Simulation summary

The DFT code (rVV10) gives Cd MOF-74 with Zn on 3 of six sites and H on its rings a binding of PH3 of 71.6 kJ/mol, a binding of CO2 of 41.5 kJ/mol, a largest sphere that fits of 12.1 Å and a largest sphere that passes of 11 Å.
PBE-D3 predicts that Zn-MOF-74 with Ni substituted at 1 of the six metal sites and H on the linker rings has a binding of PH3 of 91.1 kJ/mol, a binding of CO2 of 34.9 kJ/mol, a density of 1.23 g/cm³ and a largest sphere that passes of 11 Å.
PBE-D4 predicts that Mg MOF-74 with Ni on 2 of six sites and Cl on its rings has a binding of PH3 of 104 kJ/mol, a density of 1.27 g/cm³, a largest sphere that fits of 9.37 Å and a largest sphere that passes of 7.9 Å.
PBE-D3 predicts that Cd-MOF-74 with Mg substituted at 2 of the six metal sites and H on the linker rings has a binding of PH3 of 77.2 kJ/mol, a density of 1.24 g/cm³ and a largest sphere that passes of 11 Å.
The DFT code (rVV10) predicts that Zn-MOF-74 with Mn substituted at 3 of the six metal sites and F on the linker rings has a binding of PH3 of 70.8 kJ/mol, a binding of CO2 of 39.3 kJ/mol, a largest sphere that fits of 11.7 Å and a largest sphere that passes of 10 Å.
PBE-D4 predicts that Mg-MOF-74 with Mn substituted at 2 of the six metal sites and Cl on the linker rings has a binding of PH3 of 74.6 kJ/mol, a density of 1.22 g/cm³ and a largest sphere that passes of 8.5 Å.
The DFT code (rVV10) predicts that Mg-MOF-74 with Cd substituted at 1 of the six metal sites and F on the linker rings has a binding of PH3 of 80.9 kJ/mol, a binding of CO2 of 51.2 kJ/mol and a largest sphere that passes of 10 Å.
PBE-D3 gives Zn MOF-74 with Mg on 2 of six sites and F on its rings a binding of PH3 of 74.8 kJ/mol, a density of 1.26 g/cm³ and a largest sphere that passes of 9.9 Å.